Formula  Space group  Method  Remark  ΔE_mix vs. F-43m LiTaCoAl and F-43m LiNbCoAl [meV atom⁻¹]
Li3TaNb2Co3Al3  Imm2  LDA  doubtful: it includes the strain energy of another functional's geometry  -0.335